First-principles data

Formula & Space group & Functional & Remark & Bulk modulus divided by modulus of rigidity & Compressional wave velocity [km s⁻¹] & Shear wave velocity [km s⁻¹] & Mean sound speed [km s⁻¹] & Debye characteristic temperature [K] & Minimal lattice thermal conductivity (k$_{min}$) [W m-1 K-1] & measured \\
\hline
La$_2$Pd$_2$Ga$_3$ & C2/m, monoclinic & r²SCAN & metallic, and in good metals electrons carry most of the heat & 3.18 & 3.85 & 1.81 & 2.04 & 221 & 0.55 & - \\
HP3-silicon disulfide & - & r²SCAN & - & 1.37 & 5.09 & 3.09 & 3.42 & 361 & 0.79 & - \\
Pt$_2$ZnAl$_2$ & P-3m1, trigonal & r²SCAN & metallic, and in good metals electrons carry most of the heat & 2.54 & 4.80 & 2.44 & 2.74 & 324 & 0.85 & - \\
SrCoP & P4/nmm, tetragonal & r²SCAN+rVV10 & metallic, and in good metals electrons carry most of the heat & 1.43 & 4.28 & 2.58 & 2.85 & 304 & 0.68 & - \\
C$_{11}$H$_{10}$F$_2$O$_2$ & P-1, triclinic & r²SCAN+rVV10 & - & 2.70 & 3.44 & 1.71 & 1.92 & 272 & 0.87 & - \\
Ba$_2$SrNbO$_6$ & P2$_1$/c, monoclinic & r²SCAN & - & 2.59 & 5.26 & 2.66 & 2.98 & 349 & 0.91 & - \\
CaMg$_5$Sn$_6$ & Immm, orthorhombic & r²SCAN & metallic, and in good metals electrons carry most of the heat & 3.49 & 3.67 & 1.67 & 1.88 & 194 & 0.47 & - \\
ZrTi2Mn & P4/mmm & r²SCAN & metallic, and in good metals electrons carry most of the heat & 2.70 & 5.60 & 2.79 & 3.13 & 365 & 0.96 & - \\
Mg3TiAu4 & Pmmm & r²SCAN & metallic, and in good metals electrons carry most of the heat & 2.70 & 3.76 & 1.87 & 2.10 & 241 & 0.62 & - \\
BaSr2(AsO4)2 & R-3m & r²SCAN & - & 2.07 & 5.23 & 2.83 & 3.16 & 387 & 1.0 & - \\
SbSe$_2$ & C2/m, monoclinic & r²SCAN+rVV10 & - & 1.93 & 2.84 & 1.57 & 1.75 & 171 & 0.36 & - \\
BaIr2In3 & Cmcm & r²SCAN & metallic, and in good metals electrons carry most of the heat & 3.72 & 3.29 & 1.46 & 1.65 & 171 & 0.42 & - \\
Cr$_3$Al$_4$ & I4/mmm, tetragonal & r²SCAN & metallic, and in good metals electrons carry most of the heat & 1.23 & 7.18 & 4.48 & 4.94 & 613 & 1.6 & - \\
BaIn4Ga & Cmcm & r²SCAN & metallic, and in good metals electrons carry most of the heat & 4.42 & 2.75 & 1.15 & 1.30 & 127 & 0.30 & - \\
ordered Zr$_{0.5}$Ti$_{0.5}$Co & Fm-3m, cubic & r²SCAN & metallic, and in good metals electrons carry most of the heat & 2.03 & 5.75 & 3.13 & 3.50 & 422 & 1.1 & - \\
FePd$_4$PtP & P4/mmm, tetragonal & r²SCAN & metallic, and in good metals electrons carry most of the heat & 2.66 & 5.07 & 2.54 & 2.84 & 346 & 0.94 & - \\
MgVSi$_2$O$_6$ & C2/c, monoclinic & r²SCAN+U & - & 1.84 & 8.10 & 4.55 & 5.06 & 679 & 1.9 & - \\
behoite (beryllium hydroxide) & - & r²SCAN & - & 1.36 & 7.56 & 4.61 & 5.09 & 782 & 2.5 & - \\
gamma-calcium sulfate & P6$_2$22, hexagonal & r²SCAN & - & 1.77 & 6.74 & 3.83 & 4.25 & 517 & 1.3 & CaSO4 (anhydrite, Cmcm): longitudinal speed of sound = 5640 m/s, or 5.64 km/s, transverse speed of sound = 3.37 km/s \\
Mn$_3$Pt$_7$ & C2/m, monoclinic & r²SCAN & metallic, and in good metals electrons carry most of the heat & 2.49 & 4.37 & 2.23 & 2.50 & 302 & 0.81 & - \\
La$_4$RuZn$_2$ & C2/m, monoclinic & r²SCAN & metallic, and in good metals electrons carry most of the heat & 3.78 & 2.86 & 1.27 & 1.43 & 140 & 0.33 & - \\
TiTa$_2$Ru$_5$B$_2$ & P4/mbm, tetragonal & r²SCAN & metallic, and in good metals electrons carry most of the heat & 1.75 & 6.52 & 3.71 & 4.13 & 524 & 1.4 & - \\
vanadyl selenite (VO(SeO$_3$)) & P2$_1$/c, monoclinic & r²SCAN+U & - & 1.79 & 5.08 & 2.87 & 3.20 & 406 & 1.1 & - \\
CaLa$_4$Al$_5$ & P4/mmm, tetragonal & r²SCAN & metallic, and in good metals electrons carry most of the heat & 2.19 & 4.18 & 2.23 & 2.49 & 246 & 0.53 & - \\
Fe2WAl & Fm-3m & r²SCAN & metallic, and in good metals electrons carry most of the heat & 1.53 & 5.77 & 3.41 & 3.78 & 481 & 1.3 & - \\
CoAuGe$_2$ & R-3m, rhombohedral & r²SCAN & metallic, and in good metals electrons carry most of the heat & 3.71 & 3.89 & 1.73 & 1.95 & 231 & 0.64 & - \\
CaY$_2$Se$_4$ & Imma, orthorhombic & r²SCAN+rVV10 & - & 1.48 & 4.50 & 2.68 & 2.97 & 291 & 0.60 & - \\
Ba$_2$LaBiO$_6$ & C2/m, monoclinic & r²SCAN & - & 2.67 & 4.96 & 2.48 & 2.78 & 322 & 0.83 & - \\
TiNiZn & Cmcm & r²SCAN & metallic, and in good metals electrons carry most of the heat & 2.83 & 5.66 & 2.78 & 3.12 & 391 & 1.1 & - \\
Al$_4$SnSe$_7$ & Pc, monoclinic & r²SCAN+rVV10 & - & 1.84 & 3.71 & 2.08 & 2.32 & 232 & 0.49 & - \\
Sc$_3$Te$_4$ & C2/m, monoclinic & r²SCAN+rVV10 & metallic, and in good metals electrons carry most of the heat & 1.66 & 4.09 & 2.37 & 2.63 & 256 & 0.53 & - \\
MgNbPt$_6$ & P4/mmm, tetragonal & r²SCAN & metallic, and in good metals electrons carry most of the heat & 2.31 & 4.61 & 2.42 & 2.70 & 324 & 0.85 & - \\